First-principles data

Formula, Symmetry, Method, Result
Y8Ru3Pt2, "Cmmm, orthorhombic", r2SCAN meta-GGA, V/N 24.4 A^3/atom
Ni3Cu, P63/mmc, r2SCAN meta-GGA, Ni-3d N(EF) per eV per Ni atom 0.82; Cu-3d N(EF) per eV per Cu atom 0.20